Computed values

1. Zr2TiSiO8 [Cmm2], Nb(Zr) (site 1 of 2), 1 of 8 replaced: DFT-HSE06 calculated maximum gap around the Fermi energy 2.046 eV, calculated energy gap between occupied and unoccupied states 2.046 eV, total spin moment per cell 1 μB, highest spin moment of any atom 0.562 μB
2. hexagonal gallium sesquisulfide, Na(Ga) (site 2 of 2), 1 of 12 replaced: B3LYP calculated maximum gap around the Fermi energy 2.795 eV, calculated energy gap between occupied and unoccupied states 2.795 eV; vs lab value: undoped Ga2S3 (α): optical gap = 3.42 eV (77 K)
3. BaHOI [Pnma], Y(Ba), 1 of 8 replaced: DD-r2SCANH calculated maximum gap around the Fermi energy 4.066 eV, calculated energy gap between occupied and unoccupied states 1.995 eV, total spin moment per cell 1 μB
4. Sr3CaHf4O12 [Pm], Ta substituting for Hf (site 1 of 2), 1 in 8: B3LYP calculated maximum gap around the Fermi energy 4.234 eV, calculated energy gap between occupied and unoccupied states 1.332 eV, total spin moment per cell 1 μB, highest spin moment of any atom 0.448 μB